{"compound": "Au2P3", "space_group": "C2/m, no. 12", "measured": "formation enthalpy = -97.5 kJ/mol (298 K, relative to white phosphorus)", "method": "SCAN", "remark": "doubtful: it includes the strain energy of another functional's geometry", "formation energy per atom [eV/atom]": -0.2}
{"compound": "VAu4", "space_group": "I4/m, no. 87", "method": "PET-OMat-S (machine-learned potential)", "formation energy per atom [eV/atom]": 0.0}
{"compound": "Sb2STe2", "space_group": "P2_1/m, no. 11", "method": "PBEsol", "remark": "doubtful: it includes the strain energy of another functional's geometry", "formation energy per atom [eV/atom]": -0.1}
{"compound": "GaAlAs2", "space_group": "Pmn2_1, no. 31", "method": "r2SCAN", "remark": "doubtful: it includes the strain energy of another functional's geometry", "formation energy per atom [eV/atom]": -0.5}
{"compound": "alpha-calcium fluoride", "measured": "formation enthalpy = -1219.6 kJ/mol (fluorite, 298.15 K)", "method": "LDA", "remark": "doubtful: it includes the strain energy of another functional's geometry", "formation energy per atom [eV/atom]": -4.2}
{"compound": "Na2CdSnS4", "space_group": "I-42m", "method": "PBE", "remark": "doubtful: it includes the strain energy of another functional's geometry", "formation energy per atom [eV/atom]": -0.8}
{"compound": "CsRbSnI6", "space_group": "F-43m, no. 216", "method": "BLYP", "formation energy per atom [eV/atom]": -1.0}
{"compound": "HfTiBr5Cl3", "space_group": "P1, no. 1", "method": "PET-MAD-S 1.6+D3(BJ) (machine-learned potential)", "formation energy per atom [eV/atom]": -1.8}
{"compound": "CsCl-type RuSi", "space_group": "Pm-3m", "measured": "RuSi (phase not stated): formation enthalpy = -15.9 kcal/mol (298 K)", "method": "SevenNet-0 (machine-learned potential)", "formation energy per atom [eV/atom]": -0.6}
{"compound": "Cd2SSe", "space_group": "P4/mmm, no. 123", "method": "PBEsol", "formation energy per atom [eV/atom]": -0.5}
{"compound": "Al3B3N3SbP2", "space_group": "P-62m, no. 189", "method": "PBE+D3(BJ)", "formation energy per atom [eV/atom]": -0.2}
{"compound": "ScGaN2", "space_group": "Pmc2_1, no. 26", "method": "PBEsol", "formation energy per atom [eV/atom]": -1.2}